interstitial H in amorphous Ga-Zn oxide (Ga:Zn = 1:1), 162-atom sample no. 4; DD-PBE0 + transition-state theory with r2SCAN prefactors (remark: a learned potential made the glass; the activation energy is too high, to judge by measurements); log10 D (cm²/s) at 100 °C, E<sub>F</sub> at the CBM, with trapping in charge state -1: -25.7; log10 D (cm²/s) at 200 °C, E<sub>F</sub> at the CBM, with trapping in charge state -1: -20.5; log10 D (cm²/s) at 300 °C, E<sub>F</sub> at the CBM, with trapping in charge state -1: -17.1; log10 D (cm²/s) at 400 °C, E<sub>F</sub> at the CBM, with trapping in charge state -1: -14.8
interstitial H in amorphous In-Ga-Zn oxide (In:Ga:Zn = 2:2:1), 168-atom sample no. 6; HSE06 (relaxed in HSE06) + transition-state theory with r2SCAN prefactors (remark: a learned potential made the glass; the activation energy is too high, to judge by measurements; corrected for the glass's own relaxation); common logarithm of the defect's diffusion coefficient in cm² s⁻¹, charge state +1, 100 °C: -16.6; common logarithm of the defect's diffusion coefficient in cm² s⁻¹, charge state +1, 200 °C: -13.5; common logarithm of the defect's diffusion coefficient in cm² s⁻¹, charge state +1, 300 °C: -11.5; common logarithm of the defect's diffusion coefficient in cm² s⁻¹, charge state +1, 400 °C: -10.0